Computed values

monoclinic BaMgPO4F (space group No. 15) / DFT (r2SCAN) / average distance from the Ba site to its 7 nearest neighbors: 2.703 Å